DFT results

orthorhombic HfN3NbZr in #44 by PET-OMAD-S (machine-learned potential) -> shear modulus (Hill average) 139.5 GPa, Young's modulus (Hill average) 355.1 GPa, Poisson's ratio (Hill average) 0.273, longitudinal speed of sound in a polycrystal 6.689 km/s, transverse speed of sound in a polycrystal 3.740 km/s, elastic Debye temperature 553.6 K
hexagonal C2SiTi in #186 by DFT-PBE -> shear modulus (Hill average) 75.20 GPa, Young's modulus (Hill average) 197.8 GPa, elastic constant C11 331.2 GPa, elastic constant C12 108.6 GPa, elastic constant C13 93.59 GPa